First-principles data

formula  method  remark  result
melt-quenched amorphous Ti-Nb-Zr-Si-O (cation ratio Ti:Nb:Zr:Si = 30:27:24:19)  r2SCAN+rVV10  a learned potential made the glass; this method failed its lab check; its conductivities tend to be low  Allen–Feldman thermal conductivity κAF at T = 600 K 1.08 W m⁻¹ K⁻¹
melt-quenched amorphous Se-Sb-Ge (10 at.% Sb and 7 at.% Ge, balance Se)  r2SCAN+rVV10  a learned potential made the glass  harmonic phonon specific heat at 500 K 0.296 kJ/(kg K); harmonic phonon specific heat at 600 K 0.298 kJ/(kg K)
amorphous Zr91Hf9 oxide  r2SCAN+rVV10  a learned potential made the glass  harmonic phonon specific heat at 500 K 0.511 kJ/(kg K); harmonic phonon specific heat at 600 K 0.528 kJ/(kg K)
melt-quenched amorphous Ti-Nb-Ta-O (cation ratio Ti:Nb:Ta = 51:32:17)  r2SCAN with HSE06's shift  a learned potential made the glass  calculated Eg (Tauc) 4.104 eV; refractive index at a wavelength of 633 nm 2.296
melt-quenched amorphous La-Ge-Te-O (cation ratio La:Ge:Te = 36:9:55)  r2SCAN+rVV10  a learned potential made the glass; this method failed its lab check; its conductivities tend to be low  thermal conductivity at 300 K from Allen-Feldman theory 0.482 W m⁻¹ K⁻¹; coefficient of thermal diffusivity at 300 K 0.243 mm²/s
amorphous Al89Si11 oxide  r2SCAN+rVV10  a learned potential made the glass  harmonic phonon specific heat at 100 K 0.223 kJ/(kg K); harmonic phonon specific heat at 150 K 0.395 kJ/(kg K); harmonic phonon specific heat at 200 K 0.548 kJ/(kg K); harmonic phonon specific heat at 250 K 0.676 kJ/(kg K); harmonic phonon specific heat at 300 K 0.778 kJ/(kg K); harmonic phonon specific heat at 400 K 0.921 kJ/(kg K)
melt-quenched amorphous As-Ge-Te-Se (28 at.% Ge, 23 at.% Te and 21 at.% Se, balance As)  r2SCAN+rVV10  a learned potential made the glass  mass density ρm 4.96 g/cm^3
amorphous Si45Ta43Y12 oxide  DFT (r2SCAN)  a learned potential made the glass  energy of formation per atom -3.017 eV atom⁻¹